- gaseous SnMe(NMe2)2, name: bis(dimethylamido)(methyl)tin: ωB97M-V//ωB97X-D3(BJ) negative-ion energy change on relaxing from the neutral's geometry -0.62 eV
- hexafluoroacetylacetone (enol) adsorbed on bare rutile SnO2(110), coverage 0.78 per nm², intact: RPBE-D3//r2SCAN+rVV10 (remark: not checked against measurements; depends on the slab's thickness; at best metastable, as a reacted form is lower in r2SCAN+rVV10) E_ads (negative for stable adsorption) -1.21 eV
- 4H-SiC [P63mc], interstitial Ru: DD-RSH-CAM (remark: a lower state may be missing; less sure for a partly filled d or f shell; this method missed its lab check) charge-state transition level (2+/1+) referenced to the VBM 2.21 eV, charge-state transition level (2+/1+) under the CBM 1.13 eV, charge-state transition level (1+/1−) referenced to the VBM 2.40 eV, charge-state transition level (1+/1−) under the CBM 0.94 eV, charge-state transition level (1−/2−) referenced to the VBM 2.59 eV, charge-state transition level (1−/2−) under the CBM 0.75 eV
- bare Ru(0001), (tert-butylimido)tris(dimethylamido)tantalum adsorbed on a full inhibitor layer of (dimethylamino)trimethylsilane (bound by SiMe3(NMe2) → SiC5H14N* + ½ H2; 1.9 per nm²), 1.57 nm² cell: optB88-vdW//r2SCAN+rVV10 (remark: not checked against measurements) molecular adsorption energy (negative if bound) -0.66 eV
- neutral Se atom interacting with a neutral Ir atom in vacuum, lowest electronic state found, relative to the separated-atom limit: scalar-relativistic ωB97M-V (remark: not checked against measurements; lacks spin-orbit coupling, which matters here) pair potential V(r) at r = 1.8 Å -0.260 eV, pair potential V(r) at r = 2 Å -3.042 eV
- polar orthorhombic ZrO₂ with Ce substituting for 25% of the cations, no applied stress, one quasirandom Zr₂₄Ce₈O₆₄ supercell, single-domain homogeneous reversal by way of the T phase (P4_2/nmc): r2SCAN+rVV10 (remark: not checked against measurements; the polar phase is strongly distorted; the path passes a structure below both polar states) switching barrier Eb 2.8 meV per formula unit
- clean (100)-oriented TiN surface, reaction [C4H4N]* + MoO2Cl2 → Cl* + [C4H4N]MoO2Cl* at a full inhibitor layer of pyrrole (bound by pyrrole → C4H4N* + ½ H2; 3.9 per nm²), cell footprint 1.78 nm²: rev-vdW-DF2//r2SCAN+rVV10 (remark: not checked against measurements; other bonds change too) ΔEr for forming the adsorbed products from the non-interacting reactants -1.40 eV
- interstitial H in amorphous InGaZnO4 (cooled at 270 K/ps), mean over samples, Fermi level at the conduction band minimum, against ½H2: DD-PBE0 (remark: a learned potential made the glass; not checked against measurements) site-minimum formation energy, charge +1 -0.73 eV, formation energy of the charge -1 defect at its most stable site, with only hydrides counted in the -1 state 0.12 eV
- molybdenite (molybdenum disulfide) [P6₃/mmc, No. 194], cobalt interstitial (Coᵢ): r2SCAN+rVV10 with HSE06 band edges (remark: a lower state may be missing) maximum stable charge state 1 e, q_min (lowest stable charge state) -1 e
- bare Cu(111), one impact of a neutral 50 eV Ar atom, incident along the normal, on a line that passes 0.71 Å from Cu at the top and 1.90 Å from Cu at the top, slab at 0 K, depths below the host's highest atom, negative above it: r2SCAN molecular dynamics (remark: one trajectory, not a mean) nearest-neighbor distance of the projectile at t = 0.6 fs 4.03 Å, nearest-neighbor distance of the projectile at t = 4.6 fs 3.41 Å, nearest-neighbor distance of the projectile at t = 8.7 fs 2.80 Å, nearest-neighbor distance of the projectile at t = 12.8 fs 2.19 Å, nearest-neighbor distance of the projectile at t = 17.7 fs 1.54 Å, nearest-neighbor distance of the projectile at t = 20.7 fs 1.31 Å
- Zn(acac) adsorbed on Rh(111), acac: acetylacetonate: rev-vdW-DF2 (remark: this method missed its lab check) formation energy relative to Zn(s), CH₄(g), H₂O(g) and H₂(g) 3.50 eV
- molybdenum [Im3̄m, No. 229], bound vacancy–helium pair, He at a site neighboring 14 Mo: RPBE on rescaled r2SCAN geometries (remark: not checked against measurements) binding energy Eb between the vacancy and the He interstitial (zero-point vibrations omitted, positive if binding is favourable) 3.69 eV, He–vacancy binding energy (relative to interstitial He, positive for attraction, with r2SCAN ZPE correction) 3.71 eV
- CH₄* → CH₃* + H* on Al-precovered Al/Ni-terminated NiAl(110) (12.8 Al/nm²), 0.94 nm² of surface per periodic cell: rev-vdW-DF2 C-H bond length in the transition state (breaking bond) 1.53 Å, absolute value of the transition-state imaginary frequency, frozen slab 1319 cm^-1, Bader charge on the adsorbate in the transition state (net) -0.91 e, zero-point energy contribution to the forward activation barrier -0.14 eV
- amorphous Al₂O₃/amorphous InGaZn₄O₇ heterostructure, N on O's site with added H (charge 0; 1.7 Å into the amorphous InGaZn4O7 from the interface; nearest its centre are H at 0.5 Å, N at 0.5 Å and Zn at 2.0 Å) in a stack: PBEsol on HSE06 geometries (remark: atoms' shifts narrowly missed their lab check; one small model of the interface; a lower structure may be missing) initial-state Al 2p XPS shift produced by the defect at a single atomic site 3.0 Å from its center 0.05 eV, initial-state O 1s XPS shift produced by the defect at a single atomic site 3.0 Å from its center 0.05 eV, initial-state O 1s XPS shift produced by the defect at a single atomic site 3.1 Å from its center 0.02 eV, mean initial-state O 1s core-electron binding energy shift (ΔCEBE) induced by the defect on 3 atoms lying 3.3 Å from its centre -0.07 eV, initial-state Zn 2p XPS shift produced by the defect at a single atomic site 3.4 Å from its center 0.03 eV, initial-state O 1s XPS shift produced by the defect at a single atomic site 3.4 Å from its center 0.08 eV
- monoclinic ZrO2 [P21/c], vacancy of O, charge -1, spin 1/2, on the O site with 4 Zr at a mean 2.21 Å, about C1 symmetry, nucleus: O with 4 Zr at 2.13 to 2.30 Å, 3.94 Å from the atom with the most spin: r2SCAN on HSE06 geometries (remark: in a test radical the isotropic part was over 25% off the all-electron value) isotropic ¹⁷O hyperfine constant A_iso -5.11 MHz, axial component of the ¹⁷O hyperfine tensor, (A∥ − A_iso)/2 -3.50 MHz
- wurtzite gallium nitride [P6₃mc, No. 186], iron-on-gallium substitution (FeGa), q = +1, spin state 2S = 4: PBEsol (remark: its small supercell probably lowers the symmetry; from a small supercell, whose images affect the defect strongly; sensitive to a small gap between the defect's levels) on-site force constant of Fe along the softest direction 12.6 eV/Å², middle eigenvalue of the on-site force-constant matrix of Fe 20.8 eV/Å², largest eigenvalue of the on-site force-constant matrix of Fe 22.0 eV/Å²
- alpha-alumina, phosphorus-on-oxygen substitution (PO), spin magnetic moments of 0 and 1 μB in charge states +3 and +2, respectively, metastable in charge state +2: HSE06 + one-dimensional multiphonon theory (remark: it has rearranged away from the named sites; one charge is never the lowest (negative U); other routes probably dominate; depends on where the coupling is taken; such values missed their lab check badly, and real capture can be far faster) direct non-radiative multiphonon capture cross-section for electrons at 300 K, defect initially in charge state +3 2.3e-18 cm², direct non-radiative multiphonon capture cross-section for electrons at 150 K, defect initially in charge state +3 3.2e-18 cm², direct non-radiative multiphonon capture cross-section for electrons at 450 K, defect initially in charge state +3 3.1e-18 cm², nonradiative electron capture coefficient at 300 K, direct multiphonon emission, for a center initially in charge state +3 4.4e-11 cm³/s, Eσ for electron capture near 300 K, initial charge state q = +3 0.00 eV
- bare (001) face of TiSi₂ in the C54 structure (Strukturbericht notation), reaction Hf(NMe2)4 → C8H23HfN4* + H* (by C-H scission; Hf(NMe2)4 = tetrakis(dimethylamido)hafnium) at a full inhibitor layer of 3-hexyne (bound by hexyne → C6H9* + H*; 2.6 per nm²), at a gas pressure of 10 Pa, in a 1.57 nm² simulation cell: transition-state theory on rev-vdW-DF2//r2SCAN+rVV10 (remark: not checked against measurements; a product has no bond to the surface, and might desorb; assumes that the H is carried off; the slab has a lower form; with estimated vibrations) lg(r_net / s⁻¹) per site, competing pathways excluded, T = 150 °C -20.5, lg(r_net / s⁻¹) per site, competing pathways excluded, T = 250 °C -17.9, lg(r_net / s⁻¹) per site, competing pathways excluded, T = 350 °C -16.2
- neutral Al atom interacting with a neutral K atom in vacuum, lowest electronic state found, relative to the separated-atom limit: scalar-relativistic CCSD(T) (remark: not checked against measurements) pair potential V(r) at r = 1.5 Å 12.79 eV, pair potential V(r) at r = 1.6 Å 9.292 eV, pair potential V(r) at r = 1.8 Å 5.125 eV, pair potential V(r) at r = 2 Å 2.851 eV, pair potential V(r) at r = 2.2 Å 1.494 eV, pair potential V(r) at r = 2.4 Å 0.680 eV
- Co(CO)₂(NO)···NH₃ precursor complex on the gas-phase oxidative-addition pathway to CoH(NH₂)(CO)₂(NO), spin multiplicity 1: ωB97X-D3(BJ) (remark: spin-contaminated) interatomic distance R(N-H) for the bond cleaved during the reaction 1.01 Å, Mayer bond order of the reaction's scissile N–H bond 0.99, d(Co–N) for the bond formed by the reaction 2.13 Å, Mayer bond order for the cobalt–nitrogen bond established in the course of the reaction 0.33, d(Co–H) for the bond formed by the reaction 2.65 Å, Mayer bond order for the cobalt–hydrogen bond established in the course of the reaction 0.00
- monolayer H-MoTe2 on a polar monolayer of α-In2Se3, 2×2 on √3×√3 cells, rotated by 30°, the polar layer strained to fit, the polar layer's dipole towards H-MoTe2, which lies on its fourfold side: optB86b-vdW (remark: not checked against measurements) valence band offset (H-MoTe2's edge minus the polar layer's) 0.173 eV, valence band edge of H-MoTe2 relative to the vacuum below the polar layer -6.288 eV, conduction band offset (H-MoTe2's edge minus the polar layer's) 0.384 eV, conduction band edge of H-MoTe2 relative to the vacuum below the polar layer -5.145 eV
- c-boron phosphide, beryllium-on-boron substitution (BeB), dopant-favourable growth limit, (Δμ_Be, Δμ_B) = (-0.23, -0.48) eV with respect to the elements: r2SCAN with HSE06 band edges (remark: not checked against measurements) ΔEf(q = 0) with the Fermi energy at the VBM 1.54 eV, ΔEf(q = -1) with the Fermi energy at the VBM 1.75 eV, ΔHf (EF = E_VBM + Eg/2) 0.77 eV
- HF-induced splitting of the Si–N bond in a water-solvated silicon nitride cluster (Si(NH₂)₂F-NH₂), extra explicit waters: 3, etchant: 1 M, mechanism: associative: ωB97M-V/SMD//B3LYP-D4 (remark: this method missed its lab check; ωB97M-V's Si-N barriers are far below those from measured etch rates) largest free energy barrier at 25 °C measured from the reactants or any preceding minimum 23.7 kJ/mol, decadic logarithm of the Eyring–Polanyi rate per bond in s⁻¹ at 25 °C with etchant at 1 mol dm⁻³ 8.6
- ScZn12 [I4/mmm]: rev-vdW-DF2 (remark: not checked against measurements) E_f -0.13 eV per atom